Simulation summary

crystal; theory; remark; valence offset (film less substrate) [eV]; conduction offset (film less substrate) [eV]; observed
P-3m1 Sm2O2S(0001)/F-43m GaAs(111)B heterojunction; r2SCAN+rVV10 with HSE06 band edges; 4f levels left out; -1.58; 1.05; -
P63/mmc MoSe2(0001) on R-3m GeSb2Te4(0001); r2SCAN+rVV10 with HSE06 band edges; -; -0.582; 0.591; -
Imma NiFe2O4(011) [spinel (111)]/P63/mmc WSe2(0001) heterojunction; r2SCAN+rVV10 with HSE06 band edges; -; -1.64; -0.539; -
F-43m InSb(110)/Fd-3m Si(110) heterojunction; r2SCAN+rVV10 with HSE06 band edges; -; 0.121; -0.778; the interface of Si with InSb: valence band offset = 0 eV (in size), conduction band offset = 0.94 eV (Si's edge is the higher, (110) face, amorphous Si on InSb(110), photoemission)
I-43d Sc4C3(110)/Fm-3m HfO2(110) heterojunction; r2SCAN+rVV10 with HSE06 band edges; -; 3.80; -0.660; -
Pnnm RuP2(010)/P63/mmc BN(0001) heterojunction; r2SCAN+rVV10 with HSE06 band edges; -; 0.733; -3.74; -
Cmce Bi2TeO6(010)/C2/c BiVO4(010) heterojunction; r2SCAN+rVV10 with HSE06 band edges; -; -0.556; -0.729; -
P2/c InTaO4(010)/Pnma Sr2Ge(100) heterojunction; r2SCAN+rVV10 with HSE06 band edges; -; -3.82; 0.757; -
I41/a HfGeO4(001)/Fm-3m SrPo(100) heterojunction; r2SCAN+rVV10 with HSE06 band edges; -; -4.50; 0.250; -
Pca21 HfO2(110) on Fm-3m PbS(110); r2SCAN+rVV10 with HSE06 band edges; -; -2.94; 2.66; -
C2/c Ta2O5(100)/C2/m AlNbO4(20-1) heterojunction; r2SCAN+rVV10 with HSE06 band edges; -; -0.963; -1.39; -
I4/mmm SnF4(001)/Fm-3m BaO(100) heterojunction; r2SCAN+rVV10 with HSE06 band edges; -; -5.30; -2.98; -